{"compound": "RhBi2", "space_group": "P21/c", "method": "r²SCAN", "rhodium 4d density of states at the Fermi energy per eV per rhodium atom": 0.17, "bismuth 6s density of states at the Fermi energy per eV per bismuth atom": 0.019, "bismuth 6p density of states at the Fermi energy per eV per bismuth atom": 0.15}
{"compound": "Y2Rh3Zn", "space_group": "P63/mmc", "method": "r²SCAN", "average Bader charge of Y [e]": 1.59, "average Bader charge of Rh [e]": -1.07, "average Bader charge of Zn [e]": 0.04}
{"compound": "La6PtSe5", "space_group": "C2/m", "method": "r2SCAN+rVV10", "interband contribution to ε_2 at 0.5 eV": 48, "interband contribution to ε_2 at 0.75 eV": 43, "interband contribution to ε_2 at 1 eV": 33, "interband contribution to ε_2 at 1.25 eV": 16, "interband contribution to ε_2 at 1.5 eV": 7.5, "interband contribution to ε_2 at 2 eV": 2.9}
{"compound": "Ca2MgIn", "space_group": "Cmcm", "method": "r²SCAN", "plasma frequency [eV]": 3.15, "rms Fermi velocity ⟨v_F²⟩^(1/2) [×10⁵ m/s]": 4.64, "ρλ [×10⁻¹⁶ Ω m²]": 24.7, "smallest intraband plasma frequency [eV]": 2.66, "ħω_p (max) [eV]": 3.62, "ρ_0λ along the best axis [×10⁻¹⁶ Ω m²]": 19.3}
{"compound": "AgAu5", "space_group": "Amm2", "method": "r²SCAN", "electric field gradient V_zz at Ag [×10²¹ V/m²]": 2.31, "asymmetry parameter η of the Ag EFG tensor": 0.46}
{"compound": "VSbSe", "space_group": "C2/m", "method": "r2SCAN+rVV10", "magnetic moment per atom [μB/atom]": 0.00}
{"compound": "V4NiPt5", "space_group": "P4/mmm", "method": "r²SCAN", "average Bader charge of V [e]": 1.14, "average Bader charge of Ni [e]": 0.31, "average Bader charge of Pt [e]": -0.97}
{"compound": "TaWB2", "space_group": "Pmc21", "method": "r²SCAN", "number of electrons in occupied 5d states per Ta atom": 4.0, "occupied Ta 5d band centre relative to E_F [eV]": -4.13, "number of electrons in occupied 5d states per W atom": 4.9, "occupied W 5d band centre relative to E_F [eV]": -4.04, "number of electrons in occupied 2p states per B atom": 2.5, "occupied B 2p band centre relative to E_F [eV]": -5.67}
{"compound": "SrHfBr6", "space_group": "C2/m", "method": "r2SCAN with spin–orbit coupling", "spin-orbit-induced spin splitting in the valence band [meV]": 0.00, "valence-band spin-splitting strength α_v [eV Å]": 0.00, "SOC-induced conduction-band spin splitting [meV]": 0.00, "spin-splitting strength α in the conduction band [eV Å]": 0.00}
{"compound": "ScZr2Co", "space_group": "Pnma", "method": "r²SCAN", "real part of the dielectric constant at a wavelength of 633 nm": -0.98, "Im(ε) at 633 nm": 25}
{"compound": "defect stannite ZnIn2Se4", "space_group": "I-42m", "method": "r2SCAN+rVV10", "number of electrons in occupied 3d states per Zn atom": 10, "Zn 3d-band center vs. VBM (occupied states) [eV]": -6.29, "number of electrons in occupied 5s states per In atom": 1.0, "In 5s-band center vs. VBM (occupied states) [eV]": -5.87, "number of electrons in occupied 5p states per In atom": 1.6, "number of electrons in occupied 4p states per Se atom": 4.7}
{"compound": "Sr2ZnO2Cl2", "space_group": "I4/mmm", "method": "r²SCAN", "electric field gradient V_zz at Sr [×10²¹ V/m²]": 0.44, "asymmetry parameter η of the Sr EFG tensor": 0.00, "magnitude of the Sr quadrupole coupling constant [MHz]": 3.25, "position of the highest-frequency peak in the strontium NQR spectrum [MHz]": 0.542, "electric field gradient V_zz at Zn [×10²¹ V/m²]": 14.9, "asymmetry parameter η of the Zn EFG tensor": 0.00}
{"compound": "Ba3Ga2GeSi", "space_group": "Imm2", "method": "r²SCAN", "absorption cross section per particle volume (C_abs/V) for a small sphere immersed in water, 400 to 700 nm [μm²/μm³]": 13, "absorption cross section per particle volume (C_abs/V) for a small sphere immersed in water, 700 to 1350 nm [μm²/μm³]": 4.6}
{"compound": "PdAu4", "space_group": "C2/m", "method": "r²SCAN", "reflectivity at 450 nm [%]": 53, "reflectivity at 550 nm [%]": 59, "reflectivity at 633 nm [%]": 62, "reflectivity at 650 nm [%]": 62}
{"compound": "TmLuS2Br2", "space_group": "Pmm2", "method": "r2SCAN+rVV10 shifted to the HSE06 gap", "refractive index for 589 nm light polarised parallel to the a-axis": 2.22, "refractive index along the b axis at 589 nm": 2.27, "refractive index n_c at 589 nm": 2.12}
{"compound": "LaPdAu", "space_group": "P-62m", "method": "r²SCAN", "real part of the dielectric constant at a wavelength of 633 nm": -1.1, "Im(ε) at 633 nm": 12}